Simulation summary

Q: What does PBEsol give for a neutral vacancy on the tin sublattice (site 3 of 3) in tetragonal Ba2Ir3RhSn4 in P-4m2 (30-atom supercell)?
A: The electronic density of states near the Fermi level (within about 0.4 eV) is 0.582 states/eV per atom.

Task: estimate the r2SCAN result for trigonal C4Mo2NbSi in P3m1.
Answer: electronic density of states near the Fermi level (within about 0.4 eV) 0.454 states/eV per atom

Task: estimate the HSE06 result for hexagonal AuC2Hf4Zn in P-6m2.
Answer: electronic density of states near the Fermi level (within about 0.4 eV) 0.441 states/eV per atom

Task: estimate the r2SCAN result for a neutral vacancy on the silver sublattice (next to 10 Ag and 2 Cr) in tetragonal Ag8Cr in I4/mmm (27-atom supercell).
Answer: electronic density of states near the Fermi level (within about 0.4 eV) 0.285 states/eV per atom, net spin magnetization integrated over the cell 13.8 Bohr magnetons and largest atomic spin magnetic moment 4.156 Bohr magnetons

Task: estimate the HSE12s result for monoclinic In8S3Se2Te3 in Cm.
Answer: electronic density of states near the Fermi level (within about 0.4 eV) 0.327 states/eV per atom

Task: estimate the r2SCAN result for a neutral vacancy on the tin sublattice in trigonal CaCuSn in P31m (27-atom supercell).
Answer: electronic density of states near the Fermi level (within about 0.4 eV) 0.492 states/eV per atom

Task: estimate the HSE12s result for Cl substituting for N (site 1 of 4) in ZrTi6N7 in I4/mmm (14.3% Cl).
Answer: electronic density of states near the Fermi level (within about 0.4 eV) 0.353 states/eV per atom

Task: estimate the HSE06 result for Ge3Sb2SeTe5 in Cm (remark: doubtful).
Answer: electronic density of states near the Fermi level (within about 0.4 eV) 0.203 states/eV per atom